Simulation summary

Within r2SCAN, interstitial H in ZrIrAl5 in P4/mmm is found to have a binding energy for single-H insertion of -0.36 eV, a lattice volume expansion due to a single hydrogen interstitial of 2.0 Å3 and a difference in total cell magnetic moment (with minus without one interstitial H atom) of 0.00 Bohr magnetons.
The H_i defect in lanthanum platinum borocarbide in #139 was studied in r2SCAN, where its binding energy for single-H insertion equals -1.08 eV, its lattice volume expansion due to a single hydrogen interstitial equals 2.9 Å3 and its difference in total cell magnetic moment (with minus without one interstitial H atom) equals 0.00 Bohr magnetons.
Interstitial H in VWSi4 in P6422 was studied in r2SCAN, where its binding energy for single-H insertion equals -1.25 eV, its lattice volume expansion due to a single hydrogen interstitial equals 2.5 Å3 and its difference in total cell magnetic moment (with minus without one interstitial H atom) equals 0.00 Bohr magnetons.
Within BEEF-vdW, the H_i defect in intermetallic Y2ScNi2 in #148 is found to have a binding energy for single-H insertion of 0.75 eV, a lattice volume expansion due to a single hydrogen interstitial of -2.2 Å3 and a difference in total cell magnetic moment (with minus without one interstitial H atom) of 0.00 Bohr magnetons.